Calculated properties

r²SCAN+rVV10 run on Sr2Sb3 (space group P21/c) finished: splitting of the top two valence bands = 0.00 eV
r²SCAN run on tetragonal Sc5IrPd4 (space group P4/mmm) finished: Sc 3d partial density of states at the Fermi level per eV per Sc atom = 0.56, Ir 5d partial density of states at the Fermi level per eV per Ir atom = 0.43, Pd 4d partial density of states at the Fermi level per eV per Pd atom = 0.19
r²SCAN run on tetragonal Ca2Rh5GaP2 (space group P4/mbm) finished: 3p orbital population per P atom (occupied states) = 3.5, occupied P 3p band center relative to the Fermi level = -5.65 eV
r²SCAN run on rhombohedral Rb2Mg3HgF12 (space group R-3m) finished: net magnetization = 0.083 T
HSE06 run on rhombohedral SrHf4(PO4)6 (space group R-3) finished: calculated minimum vertical gap between the valence and conduction bands = 7.08 eV, calculated electronic band gap Eg with SOC included = 7.05 eV, calculated spin-orbit-corrected direct band-gap energy = 7.06 eV
r²SCAN+rVV10 run on Cs2Ce2US6 (space group C2/m) finished: magnetization M = 0.36 Bohr magnetons per atom
r²SCAN run on La2GaGe (space group P21/m) finished: Ga–Ge nearest-neighbor distance = 2.64 Å, La–Ge nearest-neighbor distance = 3.20 Å
r²SCAN run on tetragonal La6PdCu (space group I4/mmm) finished: shear modulus μ = 17.3 GPa, modulus of elasticity in tension = 45.0 GPa, Poisson ratio = 0.30, density ρ = 6.67 g cm⁻³, B = 37.2 GPa, universal anisotropy index (5G_V/GR + KV/KR − 6) = 0.28
r²SCAN run on cubic W3Mo5 (space group Im-3m) finished: N(EF) including spin-orbit coupling = 0.46 per eV per atom
r²SCAN+rVV10 run on rhombohedral Tl2InNpI6 (space group R3) finished: effective mass of holes in the a–b plane = 0.78 mₑ, hole effective mass along the c axis = 1.7 mₑ
r²SCAN+U+rVV10 run on alpha-CrO(OH) (space group R3m) finished: magnetization M = 0.00 Bohr magnetons per atom
r²SCAN run on orthorhombic YFeRu (space group Imma) finished: width of the photon-energy range with hyperbolic dispersion = 0.00 eV, average interband ε₂ between 800 and 2500 nm = 44
r²SCAN+rVV10 run on trigonal Cs3RbHg2Cl8 (space group P-3m1) finished: mean atomic volume = 36.1 Å³/atom
r²SCAN run on triclinic K2Cu(SeO4)2 (space group P-1) finished: μ_Cu = 0.68 μ_B
r²SCAN+U run on trigonal SrInUBr6 (space group P-31c) finished: E_form = -1.75 eV per atom
r²SCAN + spin-orbit coupling run on Rb3PaSn2S6 (space group C2/m) finished: valence-band spin splitting Δv = 0.00 meV, valence-band spin-splitting coefficient α = 0.00 eV Å, energy separation of the spin-split conduction bands = 0.00 meV, conduction-band spin-splitting constant α = 0.00 eV Å
r²SCAN run on monoclinic Gd3Pd7P4 (space group C2/m) (remark: metallic, and in good metals electrons carry most of the heat) finished: K/μ = 2.57, longitudinal sound velocity = 4.73 km s⁻¹, transverse sound velocity = 2.40 km s⁻¹, mean sound velocity vm = 2.69 km s⁻¹, Debye temperature = 312 K, minimum lattice thermal conductivity = 0.81 W m⁻¹ K⁻¹
r²SCAN run on tetragonal V3MoMn2 (space group P4/mmm) finished: 3d orbital population per V atom (occupied states) = 3.9, occupied V 3d band center relative to the Fermi level = -1.86 eV, 4d orbital population per Mo atom (occupied states) = 5.4, occupied Mo 4d band center relative to the Fermi level = -2.39 eV, 3d orbital population per Mn atom (occupied states) = 5.8, occupied Mn 3d band center relative to the Fermi level = -2.45 eV
r²SCAN run on orthorhombic Ni5Ir (space group Cmmm) finished: average atomic basin volume of nickel from Bader analysis = 10.3 Å^3, average atomic basin volume of iridium from Bader analysis = 15.9 Å^3
HSE06 run on monoclinic Ca3MoO6 (space group C2/m) finished: calculated minimum vertical gap between the valence and conduction bands = 3.74 eV, calculated electronic band gap Eg with SOC included = 3.73 eV
r²SCAN+rVV10 run on monoclinic FrAlS2 (space group C2/c) finished: electron effective mass at 20° from c* = 0.26 mₑ, me* at 9° from [10−1] = 0.32 mₑ, effective electron mass in the b direction = 0.34 mₑ
r²SCAN+U+rVV10 run on MoO2 (space group R3m) finished: shear modulus μ = 62.8 GPa, modulus of elasticity in tension = 159 GPa, Poisson ratio = 0.26, density ρ = 6.33 g cm⁻³, B = 54.8 GPa, universal anisotropy index (5G_V/GR + KV/KR − 6) = 13 [observed: MoO2 (distorted rutile, P21/c): density 6.47 g/cm³]
r²SCAN run on CaAg3Zn (space group I4mm) (remark: metallic, and in good metals electrons carry most of the heat) finished: K/μ = 5.30, longitudinal sound velocity = 3.45 km s⁻¹, transverse sound velocity = 1.34 km s⁻¹, mean sound velocity vm = 1.52 km s⁻¹, Debye temperature = 164 K, minimum lattice thermal conductivity = 0.45 W m⁻¹ K⁻¹
r²SCAN + spin-orbit coupling run on ZnPtTeO6 (space group P42nm) finished: valence-band spin splitting Δv = 100 meV, energy separation of the spin-split conduction bands = 0.00 meV, conduction-band spin-splitting constant α = 0.09 eV Å